Simulation summary

1. a free-standing (112) film of 8 cation layers cut from tetragonal (P42/nmc) HfO2, indexed on a 3.6 × 3.6 × 5.2 Å cell, with 1 × (O replaced by 2 F) on each face per 36 Å² cell: HSE06 on r2SCAN+rVV10 geometries (remark: not checked against measurements; the bare film is only metastable; it may have no barrier to the lower form; only metastable) energy change from the bare film (per O replaced by 2 F, taking up HF and giving off H2O, negative if favorable) -3.409 eV, change in ionisation energy from the bare film (from the bulk band edge, mean of both faces) 3.02 eV
2. unsupported (001) nanosheet comprising 3 cationic layers of orthorhombic Pca21-Hf₀.₅Zr₀.₅O₂, polarization along c, alternating Hf and Zr planes, 1×2 supercell, 1 O²⁻ moved from the negative to the positive surface per 53 Å² cell: HSE06 on r2SCAN+rVV10 geometries (remark: not checked against measurements; the bare film is only metastable; it may have no barrier to the lower form; only metastable) energy change from the bare film (per pair of charges put on the faces, negative if favorable) -2.060 eV, change in ionisation energy from the bare film (from the bulk band edge, mean of both faces) 0.64 eV
3. unsupported (101) nanosheet comprising 8 cationic layers of orthorhombic Pca21-ZrO₂, polar direction [001], 1×2 periodicity, OH⁻/H⁺ adsorbed on the positive/negative surface, 3 of each ion per 74 Å² cell: PBEsol on r2SCAN+rVV10 geometries (remark: not checked against measurements; includes the effect of the field from its faces' net charge; the bare film is only metastable) energy change from the bare film (per pair of charges put on the faces, taking up H2O, negative if favorable) -2.378 eV